Calculated properties

| Crystal | System | Theory | Remark | Bader charge of the reacting O atom at the transition state [e] | Bader charge of the reacting Si atom at the transition state [e] | Bader charge of the reacting C atom at the transition state [e] | Bader charge of the reacting F atom at the transition state [e] |
|---|---|---|---|---|---|---|---|
| F-covered SiO2(0001) (α-quartz, 9.7 F/nm²) | etch step (*O)SiF3 + CF4(g) → *OCF3 + SiF4(g) (CF4 breaking the last Si-O back bond; once the site has reacted with 1 HF), periodic slab with a lateral area of 1.44 nm² | r2SCAN+rVV10 | charges from the smooth valence density | -1.54 | 3.31 | 2.64 | -0.83 |